Computed values

formula, symmetry, case, functional, remark, result
hydroxylated (1̄11) surface of monoclinic HfO₂ with 2.3 terminal and 2.3 bridging OH groups per nm², -, "O atom (in C9H24HfN3O3; bonded to O and C, and to Hf of the surface) of the adsorbed product of the step O-Hf(NEtMe)3* + O3 → O-Hf(NEtMe)2(NMeCHMe-OOOH)* (earlier: Hf(NEtMe)4 binds at O-H and loses NEtMe as HNEtMe), areal coverage of 0.76 per square nanometer", r2SCAN ΔSCF on r2SCAN+rVV10 geometries, "its lab check passed, but had no case like this; the product may have lower forms", initial-state contribution to the substrate-referenced oxygen 1s binding-energy shift 2.92 eV
Si vacancy near the interface of SiO2 on 4H-SiC(11-20), -, "4H-SiC region, 5.3 Å from interface no. 2, 4 C in the site's first coordination shell", HSE06, one site in one model; the defect moves or rebonds away from this site; this method missed its lab check, "+2/+1 trap level above the valence band edge of 4H-SiC 1.27 eV; thermodynamic charge-transition level ε(+2/+1) below the conduction-band minimum of 4H-SiC 1.87 eV; Et − Ev (+2/+1), a-SiO₂ 3.39 eV; EC − Et (+2/+1, a-SiO₂) 4.08 eV; +1/0 trap level above the valence band edge of 4H-SiC 1.93 eV; thermodynamic charge-transition level ε(+1/0) below the conduction-band minimum of 4H-SiC 1.21 eV"
gaseous AlH2(NEtMe), -, name: (ethylmethylamido)dihydridoaluminium, ωB97M-V//ωB97X-D3(BJ), -, ionization energy without geometry relaxation 8.45 eV
ZrSi, Cmcm, "interstitial Zr, in an open site, not as a dumbbell, lowest such form found", r2SCAN, -, relaxation volume V_rel calculated with a supercell of 96 lattice sites 32.0 Å^3; Bader net charge of the zirconium interstitial 0.37 e
"polar orthorhombic (Pca21) ZrO2 with Ge on 6.25% of the cation sites, with the dopants filling adjacent cation planes in turn, normal to the polar phase's c axis", -, "stress-free, Zr30Ge2O64 cell, uniform polarization reversal through the tetragonal structure", r2SCAN, the same calculation in r2SCAN+rVV10 missed its lab check; real films switch at far lower fields, "intrinsic coercive field from max. dE/dP along the path, forward switching 6.9 MV/cm; backward-switching intrinsic Ec, from the steepest gradient of the energy–polarization path 7.0 MV/cm"
pristine (0001) facet of Ru, -, "ordered monolayer of the phosphonic acid C6H7O3P (R-PO(OH)2 → RPO3H* + ½ H2, R = phenyl), 1-molecule cell, 3.17 molecules/nm²", rev-vdW-DF2, this kind of calculation missed its lab check; such tilts were far too large, off-normal tilt of the molecular chains 4 °
"antipolar orthorhombic Hf₀.₅Zr₀.₅O₂ (space group Pbca) in which gadolinium and cerium substitute for 6.25% and 3.12% of the cations, respectively, and 1.56% of the oxygen sites are left empty to compensate", -, "no applied stress, one SQS realization with cell contents Zr₁₅Hf₁₄Gd₂CeO₆₃", r2SCAN+rVV10, -, average Bader charge per Gd atom 2.21 e; average Bader charge per Hf atom 2.73 e; average Bader charge per Zr atom 2.69 e; average Bader charge per Ce atom 2.37 e; average Bader charge per O atom -1.35 e
gas-phase reaction BiI3 → BiI2 + I, -, -, ωB97M(2)//PBE0-D3(BJ), not checked against measurements, reaction enthalpy for bond cleavage at 298 K 182.7 kJ mol⁻¹
"vacant N site close to the coherent, pseudomorphic Al₀.₅Ga₀.₅N/GaN(0001) interface", -, "GaN side of interface 2, the N-face (0001̄) of GaN facing Al₀.₅Ga₀.₅N, 6.2 Å in, 4 Ga neighbours", HSE06, one site in one model, "net spin magnetic moment in charge state 0 1 Bohr magnetons; shortest Ga···Ga separation across the vacancy, charge state 0 2.92 angstrom; maximum on-site spin moment from Hirshfeld partitioning, on Ga, charge state 0 0.15 Bohr magnetons"
isolated Ir atom on a suspended pristine 1T-HfSe₂ monolayer, -, -, rev-vdW-DF2 on r2SCAN+rVV10 geometries, the same calculation in r2SCAN+rVV10 missed its lab check, "E_ads at the most favorable site, referenced to the isolated atom, positive for binding 5.39 eV; ΔETS for atom permeation, referenced to the gas-phase atom -4.35 eV"
fluorite-type CoSi₂, -, "ruthenium–vacancy pair moving on the cobalt sublattice, path: the lowest for long-range travel", RPBE, not checked against measurements, diffusion energy barrier 2.17 eV
gaseous BOI⁻, -, "doublet, anion of: iodooxoboron", ωB97X-D3(BJ), -, net atomic charge of boron in the Hirshfeld scheme -0.06 e; net atomic charge of oxygen in the Hirshfeld scheme -0.50 e; net atomic charge of iodine in the Hirshfeld scheme -0.45 e; Hirshfeld atomic spin population of boron 0.58; Hirshfeld atomic spin population of oxygen 0.06; Hirshfeld atomic spin population of iodine 0.36